Simulation summary

When the gas-phase dissociative ionization e⁻ + TiCl4(py) → TiCl4⁺ + pyridine + 2 e⁻ (py: pyridine) is calculated with B2GP-PLYP-D3(BJ)//ωB97X-D3(BJ) (remark: not checked against measurements), the minimum energy thermochemically required for the reaction at 0 K is 12.02 eV. We ran r2SCAN with HSE06 band edges on Cd on Mg's site in MgZn7Se8 (F-43m) (an ordered alloy) and found that its sole stable charge state is 0.00 e. We ran PBEsol on HSE06 geometries on the complex formed by substitutional lithium on the zinc site and zinc on the gallium site in monoclinic InGaZnO4 (P2/m) (Ga and Zn ordered in rows, charge -1, spin 1/2, about C1 symmetry, nucleus: In with 6 O at 2.14 to 2.25 Å, 3.11 Å from the atom with the most spin) and found that its e²Qq/h of ¹¹⁵In is 190 MHz and its ∫(ρ↑ − ρ↓) dV over the atom's Voronoi cell is -0.002 electrons. When N-precovered Rh(111) (6.0 N per nm²) with adsorbed CHC (1.01 nm² cell) is calculated with rev-vdW-DF2 (remark: the layer has a lower arrangement that the search missed), the q_Bader(ads) is -0.37 e, the work function change upon adsorption, ΔΦ is -0.32 eV and the largest harmonic frequency of the adsorbed species is 3144 cm⁻¹. When layered hexagonal (held flat) GaN with Mg on 16.7% of the cation sites and Si on 16.7% of the cation sites (clamped to the wurtzite phase's (0001) plane at +2% biaxial strain, one quasi-random Ga32Mg8Si8N48 cell) is calculated with GGA-PBEsol (remark: not checked against measurements), the a-axis lattice constant is 3.235 angstrom and the c-axis lattice constant is 4.726 angstrom. When SiH2I adsorbed on the Cl-precovered (8.1 nm⁻²), Si-terminated (112) surface of tetragonal MoSi2 (1.24 nm² cell) is calculated with rev-vdW-DF2 (remark: this method missed its lab check on clean surfaces; the surface itself rearranges; the layer rearranges into a lower form than its reference; the layer has a lower arrangement that the search missed; may include a further rebuilding of the surface), the formation energy (gas-phase references: SiH4, HI, H2) is -0.36 eV and the ΔE_ads relative to the clean surface (positive = weaker adsorption) is 1.36 eV. When Ti on Si's site next to interstitial N in 4H-SiC (P63mc) (4H polytype, charge +2, spin 1/2, on the quasi-cubic site of Si, about Cs symmetry, nucleus: Si with 1 N at 1.83 Å and 3 C at 1.83 to 1.88 Å, 1.83 Å from the atom with the most spin) is calculated with PBEsol on HSE06 geometries, the ∫(ρ↑ − ρ↓) dV over the atom's Voronoi cell is 0.003 electrons. We ran ωB97M-V/SMD//B3LYP-D4 on OH⁻ attack on Si(SiH3)3-H (a cluster representing silicon) with Si–H cleavage in water (6 further explicit waters, etchant at 1 mol/L, associative path) (remark: this method missed its lab check) and found that its overall free-energy barrier ΔG‡ (25 °C, largest climb from the reactants or any earlier minimum) is 78.8 kJ mol⁻¹, its log10 of the pseudo-first-order Eyring rate constant per bond in s⁻¹ at 25 °C and 1 mol/L etchant is -1.0 and its log10 of the dilute-limit bimolecular TST rate constant per bond in M⁻¹ s⁻¹ at 25 °C is -1.0. We ran HSE on an O vacancy with added H and Cl near the interface of SiO2 on Si(001) (model 2) (0.8 Å into the Si from interface 1) (remark: one site in one model; one charge is only metastable; this method missed its lab check) and found that its thermodynamic charge-state transition energy (+2/0) from the top of the silicon valence band is -0.37 eV and its thermodynamic charge-state transition energy (+1/0) from the top of the silicon valence band is -0.96 eV. When interstitial H in amorphous In2O3 (in cells of 150 atoms) (150-atom sample no. 4, Fermi level at the conduction band minimum, against ½H2) is calculated with HISS (remark: a learned potential made the glass; not checked against measurements), the E_form (q = +1, most stable site) is -1.53 eV and the formation energy E_f at the most favorable site for charge -1, with the -1 state restricted to the hydride is 0.93 eV. When substitutional technetium on the tin site in rutile SnO2 (charge +1, spin 1, about C2h symmetry, nucleus: O with 3 Sn at 2.05 to 2.08 Å, 3.79 Å from the atom with the most spin, mean of 4 alike) is calculated with PBEsol on HSE06 geometries, the isotropic part of the ¹⁷O hyperfine tensor is -6.40 MHz, the A_dip(¹⁷O) (A∥ = A_iso + 2A_dip) is -0.81 MHz, the ¹⁷O NQCC is 6.57 MHz and the ∫(ρ↑ − ρ↓) dV over the atom's Voronoi cell is 0.014 electrons. We ran RPBE on cubic NiSi2 (Fm-3m) (fluorite-type structure, in tension along [110], other stresses relaxed) (remark: not checked against measurements; in r2SCAN an instability sets in before the peak) and found that its engineering strain corresponding to the ideal tensile strength is 22.5 %. We ran ωB97M-V//r2SCAN+rVV10 on Sn(NMe2)4 adsorbed on Ge(100)-(2×1), with one OH and one H on each dimer, and every OH on the same side of the row (coverage 0.78 per nm², reacted: SnC8H25N4O (with OH from the surface, on Ge)) (remark: not checked against measurements; other products may be lower) and found that its E_ads for reactive adsorption from the gas phase (negative if exothermic) is -1.44 eV. We ran r2SCAN on HSE06 geometries on the complex formed by substitutional tellurium on the phosphorus site and a phosphorus vacancy in 3C-GaP (charge +1, spin 1/2, about C1 symmetry, nucleus: P with 4 Ga at 2.35 to 2.38 Å, 2.38 Å from the atom with the most spin) (remark: this charge is never the stable one) and found that its ∫(ρ↑ − ρ↓) dV over the atom's Voronoi cell is 0.051 electrons. We ran PBEsol on r2SCAN geometries on an extra Rh atom in amorphous Y2Si2O7 (charge +3, Fermi level at mid-gap, mean over cells' lowest sites) (remark: not checked against measurements; a learned potential made the glass) and found that its dissolution energy relative to bulk Rh is 4.47 eV and its solution energy relative to an isolated Rh atom is -2.20 eV. We ran PBEsol on HSE06 geometries on substitutional nickel on the lanthanum site in hexagonal La2O3 (P-3m1) (charge +1, spin 2, about Cs symmetry, nucleus: O with 1 Ni at 1.87 Å and 3 La at 2.52 to 2.62 Å, 1.87 Å from the atom with the most spin) (remark: a lower, rearranged state exists) and found that its isotropic part of the ¹⁷O hyperfine tensor is -8.63 MHz, its A_dip(¹⁷O) (A∥ = A_iso + 2A_dip) is 2.95 MHz, its ¹⁷O NQCC is -3.36 MHz and its ∫(ρ↑ − ρ↓) dV over the atom's Voronoi cell is 0.325 electrons.